With DFT (PBEsol), we obtain for a (110)-oriented surface of Mn-Fe-Pd-Ni compound MnFe2PdNi2 (P4mm) (7.4 Å thick film) a net magnetic moment of 1.9 μB/atom.
Calculations on iron tin fluoride (Fe2SnF6) (C2/m) with DFT (PBEsol) yield a net magnetic moment of 0.9 μB/atom.
With r2SCAN+rVV10, we obtain for a (010)-oriented surface of iron silicide (Fe3Si4) (C2/m) (9.0 Å thick film) a net magnetic moment of 0.8 μB/atom.
With HSE06 hybrid DFT, we obtain for titanium manganese selenide (Ti4MnSe8) (F-43m) a net magnetic moment of 0.5 μB/atom.
Calculations on the Ti-Nb-V-Pt compound Ti2NbVPt12 (I4/mmm) with mBEEF (remark: doubtful: the cell isn't fully relaxed) yield a net magnetic moment of 0.1 μB/atom.
Calculations on the Mn-Fe-Ni compound MnFe2Ni3 (P4/nmm) with HISS yield a net magnetic moment of 1.9 μB/atom.
Calculations on the Fe-Co-Pt compound Fe5Co3Pt2 (P4/mmm) with r2SCAN meta-GGA yield a net magnetic moment of 2.2 μB/atom.
With DFT (PBEsol), we obtain for zinc nickel oxide (Zn3NiO4) (Cmmm) (remark: not the ground state) a net magnetic moment of 0.2 μB/atom.
Calculations on the (110) surface of Y2CoAg (P4/mmm) (4.7 Å film) with DFT (PBEsol) yield a net magnetic moment of 0.1 μB/atom.
With DFT (PBEsol), we obtain for a (110)-oriented surface of Hf-Fe-Cu compound Hf5Fe4Cu (P4/mmm) (8.7 Å thick film) a net magnetic moment of 0.1 μB/atom.
Calculations on a (100)-oriented surface of W-Rh-Ni compound WRhNi6 (I4/mmm) (3.6 Å thick film) with HSE06 hybrid DFT yield a net magnetic moment of 0.6 μB/atom.
Calculations on CrLaCl5F (I4mm) with r2SCAN+rVV10 yield a net magnetic moment of 0.4 μB/atom.
With r2SCAN meta-GGA, we obtain for the W-Fe-Ni compound WFe2Ni (I-4m2) a net magnetic moment of 0.8 μB/atom.
With r2SCAN meta-GGA, we obtain for a (110)-oriented surface of Co-Pt-Ni compound Co2PtNi2 (I4/mmm) (3.6 Å thick film) a net magnetic moment of 1.2 μB/atom.
Calculations on PuZnGa (Imma) with HSE06 hybrid DFT yield a net magnetic moment of 1.8 μB/atom.
Calculations on a (10-10)-oriented surface of Fe-Co compound FeCo5 (P-62m) (3.7 Å thick film) with HSE06 hybrid DFT (remark: doubtful: the cells may be in different spin or electronic states, so their differences needn't come from the stated change) yield a net magnetic moment of 2.2 μB/atom.